Computed values

[SCAN] Al3As2P (space group Cmc21): calculated VBM–CBM gap = 2.13 eV
[r²SCAN+D3(BJ)-ATM] SrCaZr2O6 (space group Cmmm): atomic volume = 13.5 Å³ per atom
[DFT-LDA] MoSn2S6 (space group C2/m), -1.2% biaxial strain in the (001) plane (remark: doubtful: the run may have ended in a false, metastable or unconverged electronic or spin state): density of states within about 0.2 eV of the Fermi energy = 0.498 states/eV per atom, spin polarization near the Fermi level = 15.30 %, maximum local spin moment = 0.328 μB
[DFT-LDA] Fe (space group Fm-3m) (remark: doubtful): density of states within about 0.2 eV of the Fermi energy = 1.543 states/eV per atom, Fermi velocity averaged over the Fermi surface = 3.929 10⁵ m/s, Voigt–Reuss–Hill shear modulus = 204.1 GPa, VRH-averaged elastic modulus E = 511.2 GPa, elastic stiffness constant C11 = 509.6 GPa, elastic stiffness constant C12 = 260.5 GPa [lab value: Fe (bcc, Im-3m): Young's modulus = 211 GPa; Fe (α, Im-3m): shear modulus = 82 GPa (293 K)]
[GW (G0W0 from PBE)] AlTaO4 (space group P-4m2): calculated minimum vertical band gap = 4.594 eV
[PBE+D3] Cu2InAlTe4 (space group I-4): atomic volume = 28.9 Å³ per atom
[GW (G0W0 from PBE)] InGa3P4 (space group P3m1): calculated minimum vertical band gap = 1.634 eV
[MACE-MPA-0 (machine-learned potential)] Ge3Si3N8 (space group Cc), +1.5% biaxial strain in the (001) plane, other dimensions held: total energy per atom referenced to zero strain = 6.894 meV/atom, mean biaxial stress (tension positive) = 6.100 GPa
[HSE06@PBE] Ba2HfZrO6 (space group Fm-3m), +1% biaxial strain in the (001) plane: calculated VBM–CBM gap = 5.11 eV
[AM05] AuAg3In3Ga (space group Amm2), -3% biaxial strain in the (010) plane: atomic volume = 18.9 Å³ per atom
[PET-OMat-S (machine-learned potential)] TiNb7N8 (space group P2/m): formation energy per atom = -1.03 eV atom⁻¹
[GGA-PBEsol] InAlB2N4 (space group P3m1) (remark: without LO-TO splitting): ω_max(Γ) = 1212 cm^-1